HfNbSnC [P6_3mc, No. 186] by r2SCAN meta-GGA => Hf 5d orbital occupancy per atom 3.0, Nb 4d orbital occupancy per atom 4.1, DOS-weighted average of E − EF over occupied Nb 4d states -3.17 eV, Sn 5s orbital occupancy per atom 1.4, DOS-weighted average of E − EF over occupied Sn 5s states -8.04 eV, Sn 5p orbital occupancy per atom 2.7
RuRhAl2 [Fm-3m] by r2SCAN meta-GGA => mean atoms-in-molecules (AIM) basin volume for Ru 21.7 Å3, mean atoms-in-molecules (AIM) basin volume for Rh 21.1 Å3, mean atoms-in-molecules (AIM) basin volume for Al 4.9 Å3
CsAl(SO4)2 [P-3m1] by r2SCAN meta-GGA => pressure derivative of the band gap 149 meV/GPa, calculated derivative of the band gap with respect to ln V -4.91 eV, calculated direct-gap volume deformation potential aV -4.91 eV, incompressibility K 33.0 GPa
Rb4PdP2S8 [P-1, No. 2] by r2SCAN+rVV10 => energy separation between the two highest valence bands 0.03 eV
YMg4Ni [Pmma, No. 51] by r2SCAN meta-GGA (remark: metallic, and in good metals electrons carry most of the heat) => B/G 1.85, longitudinal wave velocity 5.34 km s⁻¹, transverse wave speed cT 2.99 km s⁻¹, mean sound velocity vm 3.33 km s⁻¹, ΘD 357 K, theoretical minimum κL 0.82 W/m-K
Ba2MnPt3Sn4 [P-4m2, No. 115] by r2SCAN meta-GGA => magnetic moment at the Mn site 4.09 μ_B
Sc2CoNiAl4 [Amm2, No. 38] by r2SCAN meta-GGA => Al 3p orbital occupancy per atom 2.4, DOS-weighted average of E − EF over occupied Al 3p states -3.03 eV
CaAg2Bi2 [Cmcm, No. 63] by r2SCAN+rVV10 => single-crystal elastic constant C11 82.3 GPa, single-crystal elastic constant C12 34.6 GPa, single-crystal elastic constant C13 40.0 GPa, single-crystal elastic constant C22 58.7 GPa, single-crystal elastic constant C23 39.5 GPa, single-crystal elastic constant C33 81.2 GPa
YZrNi2 [P2_1/m, No. 11] by r2SCAN meta-GGA => single-crystal elastic constant C11 145 GPa, single-crystal elastic constant C12 96.5 GPa, single-crystal elastic constant C13 84.2 GPa, single-crystal elastic constant C22 151 GPa, single-crystal elastic constant C23 82.5 GPa, single-crystal elastic constant C33 137 GPa
BaCa2CoF8 [P2/m, No. 10] by r2SCAN+U => B/G 2.70, longitudinal wave velocity 5.29 km s⁻¹, transverse wave speed cT 2.63 km s⁻¹, mean sound velocity vm 2.96 km s⁻¹, ΘD 363 K, theoretical minimum κL 1.0 W/m-K
SrCa2IrO6 [P2_1/c, No. 14] by r2SCAN meta-GGA => average Bader charge of Sr 1.60 e, average Bader charge of Ca 1.60 e, average Bader charge of Ir 2.31 e, average Bader charge of O -1.18 e
Sc3Ag2Zn3 [P-62m, No. 189] by r2SCAN meta-GGA => plasma frequency ωp 4.10 eV, vF,rms 4.14 ×10⁵ m/s, bulk resistivity × electron mean free path 13.1 ×10⁻¹⁶ Ω m², ωp,min 2.81 eV, largest principal value of ωp 5.88 eV, product of resistivity and electron mean free path along the most favourable axis 6.59 ×10⁻¹⁶ Ω m²
C11H14BrNO2 [P-1, No. 2] by r2SCAN+rVV10 => electron effective mass me* at 10° to [1−10] 9.9 m0, electron effective mass me* at 21° to [110] 36 m0
Sc2ZrRh3 [Cmmm] by r2SCAN meta-GGA => nearest-neighbour bond length d(Zr–Rh) 2.78 Å, nearest-neighbour bond length d(Sc–Rh) 2.80 Å
CsBi(SeO4)2 [R-3, No. 148] by r2SCAN meta-GGA => m*_DOS (electrons) 0.71 m0, effective density of states at the conduction band edge at room temperature 1.5e+19 cm^-3, energy separation to the next conduction band 1.22 eV, effective mass of holes 8.1 m0, density of states effective mass of holes 14 m0, effective density of states at the valence band edge at room temperature 1.4e+21 cm^-3
Ca2YPt7P3 [I-4m2, No. 119] by r2SCAN meta-GGA => unscreened plasma energy of the conduction electrons 2.60 eV, smallest principal value of unscreened ħω_p 1.57 eV, lowest bulk plasmon energy 14.31 eV, αs (opaque sample) 45 %, T_vis of a 10 nm film 24 %, hyperbolic bandwidth 0.00 eV